Calculated properties

Compound	Symmetry	Case	Functional	Isotropic ¹⁴N hyperfine coupling a [MHz]	Axial ¹⁴N hyperfine coupling b (A∥ = a + 2b) [MHz]	Quadrupole coupling eQVzz/h of ¹⁴N [MHz]	Net spin on the atom (in its Voronoi cell) [electrons]
wurtzite AlN	P63mc	Y on Al's site next to interstitial N, charge +1, spin 1, about C1 symmetry, nucleus: N with 1 N at 1.25 Å, 2 Al at 1.88 to 1.95 Å and 1 Y at 2.39 Å, part of the defect, 1.25 Å from the atom with the most spin	PBEsol on HSE06 geometries	3.78	-8.61	1.03	0.643